DFT results

| compound | space group | system | method | remark | result |
|---|---|---|---|---|---|
| tetragonal Be1 Hg1 Te2 | I-42d | point defect F_Te | r2SCAN+rVV10 with HSE06 band edges | - | transition level above valence band (+1/-1) 0.68 eV; transition level below conduction band (+1/-1) 1.23 eV; transition level above valence band (-1/-3) 1.38 eV; transition level below conduction band (-1/-3) 0.53 eV |
| D022 HfAl3 | I4/mmm | (112) surface, ending in HfAl3 over HfAl3 | r2SCAN meta-GGA | - | surface energy 1.6 J/m² |
| La4Ga2O9 | P21/c | (20-1) surface, ending in GaO2 over La4O5 | r2SCAN meta-GGA | - | outer atoms move out from slab middle (O) -0.16 Å |
| orthorhombic Au2 P4 Sr1 | Fddd | (013) facet, half a layer of SrAu2 termination above P | r2SCAN meta-GGA | - | surface energy 0.7 J/m² |
| tetragonal Bi2 Br1 O4 Tb1 | P4/mmm | point defect Sn_Bi | r2SCAN with HSE06 band edges | - | zero phonon line (hole capture at charge -1) 1.61 eV; relaxation energy (hole capture at charge -1) 0.81 eV; mean phonon energy (hole capture at charge -1) 41 meV; lower bound on the Huang Rhys factor (hole capture at charge -1) 19.7; classical barrier to nonradiative capture (hole capture at charge -1) 0.20 eV; emission peak if radiative (hole capture at charge -1) 0.80 eV |
| zinc blende BeSe | - | interstitial Be (Be_i) diffusion, ion charge: 2, path: the easiest | HSE06 on a learned potential's paths | - | migration barrier 0.60 eV |
| Ta2VO6 | P42/mnm | - | r2SCAN+U | - | energy above hull 0.0 meV/atom; density 8.09 g/cm³; formation energy with spin-orbit coupling -3.029 eV/atom |
| VO(AsO4) | Pnma | - | r2SCAN meta-GGA | - | nearest neighbours (V–O) 1.57 Å; nearest neighbours (As–O) 1.67 Å |
| β-GeS2 | P2_1/c | point defect As_Ge, 4e Wyckoff site, (x, y, z) = (0.34, 0.5, 0.7) | r2SCAN+rVV10 with HSE06 band edges | - | emission width at 300 K (electron capture at charge +1) 0.53 eV |
| Sr3Ge2B6O16 | P-1 | (001) surface, ending in half a plane of O over GeO, half a plane of O and BO | r2SCAN meta-GGA | - | outer atoms move out from slab middle (O) -0.26 Å |
| tetragonal Br2 Zn1 | I4_1/acd | point defect Al_Zn, at the allowed chemical potentials that minimize its formation energy | r2SCAN+rVV10 with HSE06 band edges | - | formation energy with Fermi level at valence band top (charge +1) -2.21 eV; formation energy with Fermi level at valence band top (charge 0) 1.96 eV; formation energy with Fermi level at valence band top (charge -1) 4.99 eV |
| monoclinic Ca1 Ge1 O5 Si1 | C2/c | point defect P_Si | DD-RSH-CAM | further charges may be stable | transition level above valence band (+1/0) 7.05 eV; transition level below conduction band (+1/0) 0.63 eV; transition level above valence band (0/-1) 7.37 eV; transition level below conduction band (0/-1) 0.32 eV |